Computed values

formula & symmetry & functional & result \\
\hline
Bi$_2$CaLi$_2$Na$_2$ & R-3m & PET-MAD-S 1.6 (machine-learned potential) & formation energy from the elements -0.72 eV/atom \\
MgGe$_2$O$_5$ & Cmcm & PBEsol & V/N 10.7 Å^3/atom \\